{"formula": "Rh(NO3)(H2O)5²⁺ (aq)", "case": "octahedral, singlet, ligand bound by 1 O; ligand, in any protonation state: nitrate", "xc": "ωB97M-V/SMD//B3LYP-D4 with 12 explicit outer waters", "total outer-water charge (IAO) [e]": 0.76}
{"formula": "La(C2HO4)(H2O)7²⁺ (aq)", "case": "capped square antiprismatic, singlet, ligand bound by 2 carboxyl O, protonated at carboxyl O; ligand, in any protonation state: oxalate", "xc": "ωB97M-V/SMD//B3LYP-D4 with 12 explicit outer waters", "total outer-water charge (IAO) [e]": 0.43}
{"formula": "[Au(SO4)2(H2O)2]⁻ anion in water", "case": "square planar, singlet, ligand bound by 2 sulfuryl O; ligand, in any protonation state: sulfate", "xc": "ωB97M-V/SMD//B3LYP-D4 with 12 explicit outer waters", "total outer-water charge (IAO) [e]": 0.06}
{"formula": "water-solvated [Mg(H3SiO4)(OH)(H2O)4] complex", "case": "octahedral, singlet, ligand bound by 1 O, protonated at O ×3; ligand, in any protonation state: silicate", "xc": "ωB97M-V/SMD//B3LYP-D4 with 12 explicit outer waters", "total outer-water charge (IAO) [e]": 0.12}
{"formula": "[Pt(C2O4)(OH)(H2O)]⁻ anion in water", "case": "square planar, singlet, ligand bound by 2 carboxyl O; ligand, in any protonation state: oxalate", "xc": "ωB97M-V/SMD//B3LYP-D4 with 12 explicit outer waters", "total outer-water charge (IAO) [e]": -0.17}
{"formula": "aqueous [Sn(H2PO4)2(OH)2(H2O)2]", "case": "octahedral, singlet, ligand bound by 2 phosphoryl O, protonated at phosphoryl O ×4; ligand, in any protonation state: phosphate", "xc": "ωB97M-V/SMD//B3LYP-D4 with 12 explicit outer waters", "total outer-water charge (IAO) [e]": 0.23}
{"formula": "[WOCl2(OH)3]²⁻(aq)", "case": "octahedral, doublet", "xc": "ωB97M-V/SMD//B3LYP-D4 with 12 explicit outer waters", "total outer-water charge (IAO) [e]": -0.47}